Computed values

| crystal | symmetry | functional | colour CIELAB (L*) | colour CIELAB (a*) | colour CIELAB (b*) | colour CIELAB (C*) |
|---|---|---|---|---|---|---|
| Sc4Pt3Ge | R-3m | r2SCAN | 69 | 2 | 7 | 7 |
| barium gold selenide (Ba4AuSe3) | Pm-3m | r2SCAN+rVV10 | 50 | 0.00 | -9 | 9 |
| CaCuIn | P-62m | r2SCAN | 84 | -4 | 14 | 14 |
| Ag-Zn compound Ag2Zn3 | I4/mmm | r2SCAN | 87 | -1 | -1 | 1 |
| Sr-La-In compound SrLaIn | P3m1 | r2SCAN | 77 | 0.00 | 5 | 5 |
| TiNbAlC | P-3m1 | r2SCAN | 72 | 5 | -2 | 5 |
| FeCr2IrO8 | Cmmm | r2SCAN+U | 52 | 3 | -1 | 3 |
| Mg-Ga-Al compound Mg3Ga4Al | Pmma | r2SCAN | 93 | 2 | 0.00 | 2 |
| Sc3RhGaAl2Sn2 | Amm2 | r2SCAN | 75 | 1 | -2 | 2 |
| Sc6Ni5Ag | Cmmm | r2SCAN | 66 | 4 | -4 | 5 |
| Ti-Nb-Mo compound TiNb5Mo6 | Immm | r2SCAN | 79 | 2 | -1 | 2 |
| molybdenum nickel silicide (Mo12NiSi3) | Pmmm | r2SCAN | 82 | 0.00 | 1 | 1 |
| lanthanum nickel platinum arsenide (La2Ni3PtAs4) | P-4m2 | r2SCAN | 73 | 0.00 | 2 | 2 |
| Hf-Mn-Al compound HfMnAl2 | Cmcm | r2SCAN | 78 | 1 | 1 | 2 |
| Fe-Rh-Cu compound FeRh2Cu2 | R-3m | r2SCAN | 83 | -2 | 0.00 | 2 |
| Mg-Ir-Pd compound Mg8IrPd2 | Immm | r2SCAN | 82 | 4 | 3 | 5 |
| magnesium gallium germanide (Mg6GaGe2) | Immm | r2SCAN | 72 | -1 | -15 | 15 |
| Pd-Al-Bi compound Pd9Al2Bi | P4/mmm | r2SCAN | 84 | 0.00 | 0.00 | 0.00 |
| LaRh12B6 | R-3m | r2SCAN | 80 | 1 | 1 | 1 |
| Ba-Au-Bi compound Ba3Au2Bi2 | C2/m | r2SCAN+rVV10 | 67 | -1 | -7 | 7 |
| La2Al7 | P-3m1 | r2SCAN | 85 | -1 | 2 | 2 |
| strontium calcium bismuth fluoride (Sr2Ca4Bi3F2) | I4/mmm | r2SCAN+rVV10 | 62 | -5 | -7 | 8 |
| ScPdAs | P-62m | r2SCAN | 75 | -5 | 6 | 7 |
| La-Ir-Pd compound La3IrPd2 | Cmmm | r2SCAN | 77 | -3 | 3 | 4 |